First-principles data

Na$_4$Ag$_3$Al$_{10}$Si$_4$ (sodium silver aluminum silicide) in I4/mmm, (001) face by r²SCAN -> specific surface energy 0.28 J m-2
Ba2AuBi in Fm-3m, carriers: holes by PBEsol, with the gap widened to HSE06's -> ε$_∞$ (scissor-corrected to the HSE06 gap) 19.8, total (electronic + ionic) dielectric constant with the gap shifted to that of HSE06 35.4
GeBr$_2$Cl$_2$ in F$\bar{4}$3m by r2SCAN+D4 -> mass density 2.98 g/cc, energy above the convex hull of competing phases 22 meV atom⁻¹
Be$_3$Si$_6$H$_8$F$_6$ in C2 by r²SCAN -> mass density 1.45 g/cc, energy above the convex hull of competing phases 67 meV atom⁻¹, cohesive energy 4.05 eV/atom
Fe$_8$Al$_{18}$Si$_5$ (iron aluminum silicide) in R$\bar{3}$ by r²SCAN -> electronic dielectric permittivity ε$_{el}$ (r2SCAN meta-GGA) 32.24
CuPd$_4$O$_5$ (copper palladium oxide) in P4$_2$/m by r2SCAN+U -> shear elastic modulus 38 GPa, Young's modulus of elasticity 106 GPa
ordered Rb$_{0.75}$K$_{0.25}$AuZn in P$\bar{3}$m1 by r²SCAN -> mass density 5.96 g/cc, cohesive energy 2.12 eV/atom, electronic DOS g(E$_F$) 0.212 per eV per atom
Cs2Pt in Pn-3m by r2SCAN+rVV10 -> volume per atom 62.0 Å³/atom
LuTe$_2$ (lutetium telluride) in C2/m, temperature: 300 by r²SCAN -> r2SCAN BTE lattice thermal conductivity along c at 300 K 4.43 W/m·K
AuSbS2 in P21/c by HSE06+D3 -> direction-averaged LTC in the isotopically pure limit at 300 K (phonon BTE at the HSE06 level) 1.89 W/m·K
sodium bismuth disulfide (NaBiS$_2$) in C2/c by r²SCAN -> shear elastic modulus 21 GPa, Young's modulus of elasticity 50 GPa
CsInWO$_4$Br$_2$ in C2/m by HSE06 -> net magnetic moment μ 0.00 μB/atom